Calculated properties

- bare Si(100), with buckled dimers (p(2×2)), surface Si atom (bonded to 3 Si, and to O of the adsorbate; 0.3 Å below the adsorbate-free surface's top heavy atom) beside intact adsorbed Co(CO)3(NO), coverage 0.85 per nm²: r²SCAN+rVV10 shortest Si–Si bond length 2.32 Å, maximum bond distance r_max(Si–Si) 2.42 Å, substrate–adsorbate bond distance d(Si–O) 1.72 Å